{"compound": "LaCo₂B₂C", "space_group": "No. 139", "method": "DFT (r2SCAN)", "calculated density [g/cc]": 6.85, "energy relative to competing phases [meV per atom]": 111, "cohesive energy (E_coh) [eV/atom]": 5.85, "density of states at the Fermi level [per eV per atom]": 0.35}
{"compound": "LaMgGe", "space_group": "P4/nmm", "method": "DFT (r2SCAN)", "calculated density [g/cc]": 5.26, "energy relative to competing phases [meV per atom]": 1, "cohesive energy (E_coh) [eV/atom]": 3.89, "density of states at the Fermi level [per eV per atom]": 0.30}
{"compound": "K₂GaF₅", "space_group": "No. 123", "method": "r²SCAN+rVV10", "calculated density [g/cc]": 3.08, "energy relative to competing phases [meV per atom]": 37, "cohesive energy (E_coh) [eV/atom]": 4.21}
{"compound": "Cs₂TlCuF₆", "space_group": "No. 225", "method": "r²SCAN+rVV10", "calculated density [g/cc]": 6.03, "energy relative to competing phases [meV per atom]": 23, "cohesive energy (E_coh) [eV/atom]": 3.76}
{"compound": "Na₂NbF₇", "space_group": "No. 5", "method": "DFT-PBE", "calculated density [g/cc]": 2.50, "energy relative to competing phases [meV per atom]": 4, "cohesive energy (E_coh) [eV/atom]": 4.78}
{"compound": "Li₂AuBi", "space_group": "No. 216", "method": "r²SCAN+rVV10", "calculated density [g/cc]": 9.25, "energy relative to competing phases [meV per atom]": 23, "cohesive energy (E_coh) [eV/atom]": 2.85, "density of states at the Fermi level [per eV per atom]": 0.10}
{"compound": "Te₂Br", "space_group": "No. 44", "experiment": "Te2Br (Pnma): density 5.8 g/cm³ (single crystal, X-ray density, X-ray diffraction)", "method": "r²SCAN+rVV10", "calculated density [g/cc]": 5.52, "energy relative to competing phases [meV per atom]": 58, "cohesive energy (E_coh) [eV/atom]": 2.29, "density of states at the Fermi level [per eV per atom]": 0.22}
{"compound": "TiTaNb", "space_group": "No. 129", "method": "DFT (r2SCAN)", "calculated density [g/cc]": 9.97, "energy relative to competing phases [meV per atom]": 49, "cohesive energy (E_coh) [eV/atom]": 6.31, "density of states at the Fermi level [per eV per atom]": 1.52}